DFT-r2SCAN predicts that a (11-20)-oriented surface of MgZn2N2 (space group P-3m1) (t_film = 5.0 Å) has an ionization energy of 4.91 eV.
DFT (LDA) gives a 2D slab of ordered AuBr0.5I0.5 (space group P4_2cm) (2-layer slab) (remark: doubtful) an ionization energy of 4.54 eV.